Simulation summary

Calculations on NbP [I41md] (+0.75% biaxial strain in the (001) plane) with PET-OMat-S (machine-learned potential) yield an average volume per atom of 16.3 Å³/atom. With DFT-r2SCAN, we obtain for a 2D sheet of tantalum ditelluride (on the lattice of PtTe2) an E_vac − EF of 4.67 eV. Calculations on As4 Cd1 Mg4 Pd1 [Pm] with MACE-MPA-0 (machine-learned potential) yield an average volume per atom of 21.1 Å³/atom. Calculations on calcium bromide [P-3m1] with DFT-HSE06 yield a calculated minimum direct band gap of 5.729 eV. With PBE+D3(BJ), we obtain for Mo1 S1 Te1 [P3m1] (+2.4% biaxial strain in the (0001) plane, other dimensions held) a mean NN distance of 2.556 Å, a shortest bond length from Mo to its first coordination sphere of 2.434 Å and a longest Mo–neighbour distance in the first coordination sphere of 2.726 Å. With r2SCAN+D3(BJ)-ATM, we obtain for Ag1 C1 Cd2 Cl1 [Imma] (Cm order) an E_f of 0.16 eV atom⁻¹. With EAM (force field), we obtain for CoNi3Al4 [P4/mmm] (+1.5% biaxial strain in the (001) plane, other dimensions held) an E_strain of 3.711 meV/atom and an average in-plane stress (σxx + σyy)/2 (tensile > 0) of 2.606 GPa. Calculations on Ge2 Ni1 Pd1 [Pmc21] with DFT-PBEsol yield a N(E) within ~0.2 eV of EF of 0.299 states/eV per atom. With MACE-MPA-0 (machine-learned potential), we obtain for Co1 Pd1 Sn4 [P4/mmm] an arithmetic mean of the Voigt and Reuss shear moduli of 27.85 GPa, a polycrystalline Young's modulus (Hill) of 74.82 GPa, a C11 of 114.1 GPa, a C12 of 69.95 GPa, a C13 of 53.67 GPa and a C33 of 132.2 GPa. With optB88-vdW, we obtain for zinc-blende cadmium telluride [F-43m] a calculated bandgap of 0.51 eV. Measurements on it find a band gap of 1.45 eV (cubic). With DFT-HSE06, we obtain for Gd1 La1 O3 [P3m1] (remark: doubtful: the k-points may have missed a band edge, or a crossing of bands) a calculated bandgap of 5.57 eV. Calculations on Si5 Sn3 [P-43m] with PET-OMat-S (machine-learned potential) (remark: without LO-TO splitting) yield an ω_max(Γ) of 411 1/cm. With EAM (force field), we obtain for TiCoAgAl [P4mm] (-2.4% biaxial strain in the (001) plane) (remark: doubtful: it relaxed to a cell whose proportions differ from the given one's by over 8%) an E_strain of 6.897 meV/atom and an average in-plane stress (σxx + σyy)/2 (tensile > 0) of -3.080 GPa. Calculations on a 2D sheet of Bi1 Sb1 Sn1 Te4 with DFT-PBE yield an IP of 5.09 eV. With DFT-PBE, we obtain for VTiSi2 [Pmmm] an incompressibility of 146 GPa. Calculations on a sheet of VSnSe4 (+2% uniaxial strain along a shortest lattice vector) with DFT-PBE yield a magnetic moment of 0.14 Bohr magnetons per atom. With DFT-r2SCAN, we obtain for elemental silver [I4/mmm] a N(E) within ~0.2 eV of EF of 0.267 states/eV per atom and an average Fermi velocity of 14.65 10⁵ m/s. With SevenNet-l3i5 (machine-learned potential), we obtain for Cd2 Mg1 O6 Zn3 [Cm] (-2% biaxial strain in the (100) plane) an E_strain of 4.642 meV/atom and an average in-plane stress (σxx + σyy)/2 (tensile > 0) of -2.692 GPa. Calculations on titanium dichloride [Fm-3m] with DFT-r2SCAN yield a density of 3.202 g/cc, a mean NN distance of 2.714 Å, a lattice constant a of 6.269 Å and an avg. NN distance at the Cl site (4 neighbors) of 2.714 Å. When TiCl2 (P-3m1) is measured, the density is 3.13 g/cm³ (298 K, printed as relative density). Calculations on Co3 Ta1 Ti2 [Cm] (-0.8% uniaxial strain along [001]) with DFT-r2SCAN yield a longest Co–neighbour distance in the first coordination sphere of 2.944 Å and a strain averaged over the two transverse directions of 0.335 %. With DFT-PBE, we obtain for marcasite-type osmium diphosphide (+0.8% uniaxial strain along [010]) (remark: doubtful) a direction-averaged optical dielectric constant of 18.18 and a long-wavelength index of refraction (isotropic average) of 4.264. Calculations on Ti2SSe3 [P-3m1] (P-3m1 order with 25% unlike pairs) with vdW-DF-C09 yield an E_f of -1.35 eV atom⁻¹. Calculations on Li1 Na1 Se2 [P3m1] (P3m1 order with 25% unlike pairs) with HSE06@PBE yield a calculated bandgap of 1.16 eV. With DFT-HSE06, we obtain for Ba1 La1 O4 Sc1 [I4mm] a calculated minimum direct band gap of 4.598 eV.